* (111) surface of iridium with 25% of its fcc hollows occupied by oxygen in a 2×2 superstructure, surface Ir atom (bonded to 9 Ir, and to N of the adsorbate; 1.1 Å below the adsorbate-free surface's top heavy atom) beside reacted SiH(NMe2)3 (rearranged), coverage 0.98 per nm²: RPBE ΔSCF on r2SCAN+rVV10 geometries (remark: its lab check passed, but had no case like this; other products may be lower) Ir 4f7/2 core-level binding energy (CLBE, Fermi-level reference, aligned to one measured peak) 60.63 eV, Ir 4f7/2 BE shift from the substrate signal -0.17 eV